Calculated properties

* oxidation by aqueous H<sub>2</sub>O<sub>2</sub> of the Si–Si bond in silicon modeled as a SiH<sub>2</sub>(OH)–Si(SiH<sub>3</sub>)<sub>3</sub> cluster, extra explicit H2O: 3, etchant: 1 mol/L, reaction type: multistep oxidation: ωB97M-V/SMD//B3LYP-D4 (remark: this method missed its lab check) gas-phase electronic contribution to the activation free energy at 25 °C -15.9 kJ mol⁻¹, implicit solvation term in ΔG‡ (25 °C) 41.5 kJ mol⁻¹, ZPE part of the Gibbs barrier (25 °C) 3.8 kJ mol⁻¹, ΔH<sub>therm</sub> contribution to ΔG‡(25 °C) -2.1 kJ mol⁻¹, entropic contribution (−TΔS‡) to the Gibbs free energy of activation at 25 °C 58.7 kJ mol⁻¹
* amorphous phase of InGaZnO<sub>4</sub> (270 K/ps quench), O atom (bonded to 3 In and 1 Ga; 3.56 Å from the defect) at interstitial H (charge -1; as a hydroxyl; nearest metals Ga at 2.4 Å, In at 2.5 Å, Zn at 2.6 Å, In at 2.7 Å and Zn at 2.7 Å): r2SCAN (remark: not checked against measurements; a learned potential made the glass; it may ionize in a larger cell; metals trap two of the electrons, and in HSE06 such forms are almost never as stable as charge +1; includes a lasting rearrangement of the glass; without the cell's charged background, about 0.2 eV higher per unit of positive charge; with the core hole its sign may differ) initial-state contribution to the O 1s binding energy shift from the average over O atoms in the defect-free film 0.16 eV, initial-state O 1s core-level binding energy shift relative to the same atom in the defect-free structure 0.09 eV
* appearance of F⁺ from gaseous TiF<sub>4</sub>(C<sub>2</sub>H<sub>4</sub>) under electron impact (co-products: TiF<sub>3</sub>(C<sub>2</sub>H<sub>4</sub>) + 2 e⁻): r2SCAN-D4//ωB97X-D3(BJ) (remark: not checked against measurements) thermochemical threshold at 0 K 22.87 eV
* Sn4 cluster adsorbed on monolayer MoS<sub>2</sub>, putative global minimum, unreacted with the surface: HSE06+D3(BJ)//r2SCAN+rVV10 (remark: the same calculation in r2SCAN+rVV10 missed its lab check) energy gain per atom on clustering of isolated adatoms (positive if clustering is favorable) 1.31 eV, per-atom atomisation energy of the adsorbed cluster into gas-phase atoms, leaving the clean slab 2.67 eV, binding energy relative to separate adsorbed clusters of 2 and 2 atoms (positive if bound) 2.04 eV